Calculated properties

stannite Ag2CdSnSe4, n-type carriers by r²SCAN with spin–orbit coupling (remark: The undoped crystal's own electrons and holes change the coefficient by 10 μV/K or more up to 10¹⁸ per cm³ at 600 K and up to 10¹⁹ at 900 K, and the second set's often at heavier doping and lower temperature too. Those values hang on the gap, and on giving electrons and holes the same relaxation time. r2SCAN usually makes a gap too narrow. HSE06 gives these bands a gap of 0.65 eV) -> S (900 K, doping 1e+18 cm⁻³) -87 uV/K, S (900 K, doping 1e+19 cm⁻³) -111 uV/K